First-principles data

We ran DFT-PBEsol on orthorhombic Al4AsSb3 (space group Pmm2, #25) and found that its lowest zone-center optical phonon frequency (negative if imaginary) is 58.20 cm-1.

We ran DFT-PBEsol on tetragonal YNi2Si2 (yttrium nickel silicide) (space group I4/mmm, #139) (+2% biaxial strain in the (110) plane) and found that its lowest zone-center optical phonon frequency (negative if imaginary) is 130.0 cm-1.

We ran DFT (r2SCAN) on rhombohedral MgB2GeO6 (space group R-3, #148) and found that its lowest zone-center optical phonon frequency (negative if imaginary) is 273.4 cm-1, its average ε∞ is 3.157, its direction-averaged n(0) is 1.777 and its signed birefringence (nε − nω) is -0.124.

When trigonal In5AlN3P3 (space group P3m1, #156) (+3.6% shear strain between [0001] and [1-100]) is calculated with PET-OMat-S (machine-learned potential), the lowest zone-center optical phonon frequency (negative if imaginary) is 34.18 cm-1.

When monoclinic MgPbCdO2ICl (space group Cm, #8) is calculated with DFT-PBEsol, the lowest zone-center optical phonon frequency (negative if imaginary) is 44.58 cm-1, the average ε∞ is 5.186 and the direction-averaged n(0) is 2.277.

We ran DFT (r2SCAN) on Sn5Ge2Si3 (space group R3m) (at 2 GPa) and found that its lowest zone-center optical phonon frequency (negative if imaginary) is 29.81 cm-1.

We ran DFT (r2SCAN) on cubic In4Ni4BiSb3 (indium nickel bismuth antimonide) (space group P-43m, #215) and found that its lowest zone-center optical phonon frequency (negative if imaginary) is 58.80 cm-1.

We ran DFT-PBEsol on monoclinic Na2LaSbTe4 (space group P2/m, #10) and found that its lowest zone-center optical phonon frequency (negative if imaginary) is 35.53 cm-1.

We ran hybrid DFT (HSE06) on YAgP (space group P-6m2) and found that its lowest zone-center optical phonon frequency (negative if imaginary) is 70.65 cm-1.

We ran DFT-PBEsol on rhombohedral Mg3Zn2O5 (magnesium zinc oxide) (space group R-3m, #166) and found that its lowest zone-center optical phonon frequency (negative if imaginary) is 91.85 cm-1, its average ε∞ is 3.918, its direction-averaged n(0) is 1.979 and its signed birefringence (nε − nω) is -0.021.

When orthorhombic InAl3P3As (space group Amm2, #38) is calculated with DFT (r2SCAN), the lowest zone-center optical phonon frequency (negative if imaginary) is 62.91 cm-1, the directionally averaged lattice thermal conductivity κL at 300 K is 31.74 W/mK and the average lattice thermal conductivity of the isotopically pure crystal at 300 K is 31.80 W/mK.

When VW (space group Fd-3m) is calculated with HISS+SOC, the lowest zone-center optical phonon frequency (negative if imaginary) is 192.7 cm-1.

We ran rVV10 on tetragonal BaGaAlSe4 (barium gallium aluminum selenide) (space group P4/nbm, #125) (-0.75% biaxial strain in the (001) plane) and found that its lowest zone-center optical phonon frequency (negative if imaginary) is 29.18 cm-1.

When tetragonal zinc gallium selenide (space group P-42m, #111) is calculated with hybrid DFT (HSE06), the lowest zone-center optical phonon frequency (negative if imaginary) is 77.58 cm-1.

When orthorhombic Ga5AlP4Sb2 (space group Pmm2, #25) is calculated with DFT (r2SCAN), the lowest zone-center optical phonon frequency (negative if imaginary) is 53.52 cm-1, the directionally averaged lattice thermal conductivity κL at 300 K is 21.31 W/mK and the average lattice thermal conductivity of the isotopically pure crystal at 300 K is 21.79 W/mK.

When trigonal TaSi5C4Ge2 (space group P3m1, #156) is calculated with DFT (r2SCAN), the lowest zone-center optical phonon frequency (negative if imaginary) is 29.95 cm-1.